Computed values

| Crystal | Space group | Case | Functional | Theoretical band gap [eV] |
|---|---|---|---|---|
| rhombohedral BiSc$_6$O$_{12}$(11-20) surface | R-3 | 9.4 Å thick | HSEsol | 0.0 |